Simulation summary

When a substitutional Y impurity at the Ga site in wurtzite gallium mononitride (neutral defect, directionally averaged) is calculated with HSE06 (partly with r2SCAN force constants) + T-matrix and Boltzmann transport (remark: the same calculation in r2SCAN missed its lab check; from a small supercell, whose images affect the defect strongly), the defect concentration nd that lowers κL by 10% at 300 K is 7.1e+18 per cm³ and the defect concentration nd that lowers κL by 50% at 300 K is 1.2e+20 per cm³.

When a substitutional Fe impurity at the Al site in 2H-aluminium nitride (isotropic average, +1 charge state, 4 unpaired spins, electron-phonon scattering not included) is calculated with HSE06 (partly with r2SCAN force constants) + T-matrix and Boltzmann transport (remark: the same calculation in r2SCAN missed its lab check on dopants that give free carriers; the defect's scattering is probably a little low; leaves out scattering by the defect's spin or reorientation), the defect concentration nd that lowers κL by 10% at 300 K is 6e+18 per cm³ and the defect concentration nd that lowers κL by 50% at 300 K is 8.6e+19 per cm³.

We ran HSE06 (partly with r2SCAN force constants) + T-matrix and Boltzmann transport on a substitutional Mn impurity at the Si site in zinc-blende GeSi (ordered host lattice, charge-neutral defect, N↑ − N↓ = 3) (remark: the same calculation in r2SCAN missed its lab check; leaves out scattering by the defect's spin or reorientation; rough, as its electronic state depends on the k-points; the real, disordered material conducts heat much less well) and found that its defect concentration nd that lowers κL by 10% at 300 K is 5.7e+17 per cm³ and its defect concentration nd that lowers κL by 50% at 300 K is 1.5e+19 per cm³.

When a H interstitial defect in alpha-germanium (defects of charge -1, ignoring scattering from mobile carriers) is calculated with HSE06 (partly with r2SCAN force constants) + T-matrix and Boltzmann transport (remark: the same calculation in r2SCAN missed its lab check on dopants that give free carriers; from a small supercell, whose images affect the defect strongly), the defect concentration nd that lowers κL by 10% at 300 K is 2e+19 per cm³ and the defect concentration nd that lowers κL by 50% at 300 K is 3.9e+20 per cm³.

We ran r2SCAN + T-matrix and Boltzmann transport on a substitutional Au impurity at the C site in 3C-carborundum (space group #216) (defects of charge +3, ignoring scattering from mobile carriers) (remark: this method missed its lab check on dopants that give free carriers; the defect's scattering is probably a little low) and found that its defect concentration nd that lowers κL by 10% at 300 K is 2.8e+18 per cm³ and its defect concentration nd that lowers κL by 50% at 300 K is 3.9e+19 per cm³.

We ran PBEsol (partly with r2SCAN force constants) + T-matrix and Boltzmann transport on a substitutional La impurity at the B site in c-boron nitride (neutral charge state) (remark: the same calculation in r2SCAN missed its lab check; from a small supercell, whose images affect the defect strongly) and found that its defect concentration nd that lowers κL by 10% at 300 K is 2.2e+18 per cm³ and its defect concentration nd that lowers κL by 50% at 300 K is 3.5e+19 per cm³.

When a vacancy on In's site in bixbyite In2O3 (space group Ia-3) (C2-symmetric In site, charge -3, no free-carrier scattering) is calculated with r2SCAN + T-matrix and Boltzmann transport (remark: this method missed its lab check on dopants that give free carriers; the defect's scattering is probably a little low; the change in the bonds probably reaches beyond the atoms calculated; a lower structure may have been missed; this charge state may not be the stable one), the defect concentration nd that lowers κL by 10% at 300 K is 2.9e+19 per cm³ and the defect concentration nd that lowers κL by 50% at 300 K is 4.6e+20 per cm³.

When interstitial H in ZnInGaO4 (space group R3m) (ordered model, charge +1, no free-carrier scattering, averaged over directions) is calculated with PBEsol (partly with r2SCAN force constants) + T-matrix and Boltzmann transport (remark: the same calculation in r2SCAN missed its lab check on dopants that give free carriers; the defect's scattering is probably a little low; the real, disordered material conducts heat much less well; rough, as an atom is too loosely held to be harmonic), the defect concentration nd that lowers κL by 10% at 300 K is 2e+19 per cm³ and the defect concentration nd that lowers κL by 50% at 300 K is 4.4e+20 per cm³.

We ran r2SCAN + T-matrix and Boltzmann transport on a substitutional Co impurity at the Ga site in zinc-blende gallium monoarsenide (defect charge -1, spin moment 3 μB, phonon-electron scattering not included) (remark: this method missed its lab check on dopants that give free carriers; the defect's scattering is probably a little low; leaves out scattering by the defect's spin or reorientation; the change in the bonds probably reaches beyond the atoms calculated) and found that its defect concentration nd that lowers κL by 10% at 300 K is 9e+19 per cm³.

When a substitutional As impurity at the P site in zinc-blende indium monophosphide (space group #216) (neutral charge state) is calculated with r2SCAN + T-matrix and Boltzmann transport (remark: this method missed its lab check), the defect concentration nd that lowers κL by 10% at 300 K is 1.4e+19 per cm³ and the defect concentration nd that lowers κL by 50% at 300 K is 2.8e+20 per cm³.

When a substitutional Ge impurity at the Be site in bromellite (beryllium monoxide) (+2 charge state, excluding phonon scattering by free carriers, isotropic average) is calculated with PBEsol (partly with r2SCAN force constants) + T-matrix and Boltzmann transport (remark: the same calculation in r2SCAN missed its lab check on dopants that give free carriers; the defect's scattering is probably a little low), the defect concentration nd that lowers κL by 10% at 300 K is 5.6e+18 per cm³ and the defect concentration nd that lowers κL by 50% at 300 K is 7e+19 per cm³.

We ran r2SCAN + T-matrix and Boltzmann transport on a vacant Al lattice site in alpha-aluminum(III) oxide (space group #167) (-3 charge state, excluding phonon scattering by free carriers, isotropic average) (remark: this method missed its lab check on dopants that give free carriers; the defect's scattering is probably a little low; the change in the bonds probably reaches beyond the atoms calculated; a lower structure may have been missed; this charge state may not be the stable one) and found that its defect concentration nd that lowers κL by 10% at 300 K is 2.8e+19 per cm³ and its defect concentration nd that lowers κL by 50% at 300 K is 4.7e+20 per cm³.